DFT results

| Compound | Space group | System | Functional | Work function Φ [eV] |
|---|---|---|---|---|
| Rh3Ga | Pm-3m | (111) surface, 8.8 Å thick layer | LDA | 5.25 |
| ScAsS | P4/nmm | (100) surface, 5.5 Å film | r2SCAN | 5.00 |